Simulation summary

Calculations on strontium calcium vanadium oxide (SrCaV₂O₆) (P4/mmm) with SevenNet-0 (machine-learned potential) (remark: without LO-TO splitting) yield an ω_max(Γ) of 563 1/cm.